Calculated properties

## substitutional La_Hf defect in an o-Hf0.5Zr0.5O2 stack with TiN(111) contacts on both sides and 5.6×10¹⁴ cm⁻² of additional O, 2.8 Å from the electrode surface plane at interface 1, coordinated by 7 O, 6.3×10¹³ cm⁻²
HSE results
remark: one site in one model; run without spin; only its sign was checked against measurements
change in the barrier to electrons at the gate electrode (positive when the effective work function goes up): 0.14 eV

## V_O in TiN(111)/a-HfO2/TiN(111) with 5.2×10¹⁴ cm⁻² extra O, 1.6 angstrom from the electrode's outer atomic plane at interface no. 2, bonding partners 3 Hf and 3 Ti, 8.6×10¹³ per square centimetre
GGA-PBEsol results
remark: one site in one model; the oxide holds a little charge at the Fermi level; only its sign was checked against measurements
change in the barrier to electrons at the gate electrode (positive when the effective work function goes up): -0.12 eV

## interstitial F in a stack of amorphous SiO2 between TiN(001) electrodes with 1.7 more O per nm², 2.0 Å from the electrode's outer plane at interface 1, 8.6×10¹³ per cm²
GGA-PBEsol results
remark: one site in one model; only its sign was checked against measurements
change in the barrier to electrons at the gate electrode (positive when the effective work function goes up): 0.27 eV

## interstitial N in a stack of monoclinic HfO2(010) between W(110) electrodes, 1.3 Å from the electrode's outer plane at interface 1, 9.4×10¹³ per cm²
LAK results
remark: one site in one model; only its sign was checked against measurements
change in the barrier to electrons at the gate electrode (positive when the effective work function goes up): 0.12 eV

## N replacing O in the TiN(001) / a-ZrO2 / TiN(001) stack with 5.2 O atoms per nm² in excess, 2.0 angstrom from the electrode's outer atomic plane at interface no. 1, bonding partners 1 Ti and 2 Zr, 8.6×10¹³ per square centimetre
HSE results
remark: one site in one model; only its sign was checked against measurements
change in the barrier to electrons at the gate electrode (positive when the effective work function goes up): 0.11 eV

## N vacancy in a stack of amorphous HfO2 and amorphous SiO2 between TiN(001) electrodes with 1.7 more O per nm², 4.2 Å inside the electrode from interface 1 (with the amorphous HfO2), at a site bonded to 6 Ti, 8.6×10¹³ per cm²
HSE results
remark: one site in one model; only its sign was checked against measurements
change in the barrier to electrons at the gate electrode (positive when the effective work function goes up): -0.03 eV

## interstitial O in a stack of amorphous Ta2O5 between TiN(001) electrodes with 5.2 more O per nm², 1.8 Å from the electrode's outer plane at interface 2, 8.6×10¹³ per cm²
r²SCAN results
remark: one site in one model; includes another atom's leaving its site; only its sign was checked against measurements
change in the barrier to electrons at the gate electrode (positive when the effective work function goes up): -0.16 eV

## O interstitial in an Pt(111)/amorphous HfO2/Pt(111) stack, 1.7 Å from the terminating plane of the electrode at interface 1, density per area 9.9×10¹³ cm⁻²
HSE results
remark: one site in one model; the defect moves or rebonds away from this site; includes a wider rearrangement of the stack; run without spin; only its sign was checked against measurements
change in the barrier to electrons at the gate electrode (positive when the effective work function goes up): -0.07 eV

## N replacing O in the Ru(0001) / a-SiO2 / Ru(0001) stack with 1.1 O atoms per nm² in excess, 1.2 angstrom from the electrode's outer atomic plane at interface no. 1, bonding partners 1 Ru and 1 Si, 10.5×10¹³ per square centimetre
HSE results
remark: one site in one model; the defect moves or rebonds away from this site; run without spin; only its sign was checked against measurements
change in the barrier to electrons at the gate electrode (positive when the effective work function goes up): -0.22 eV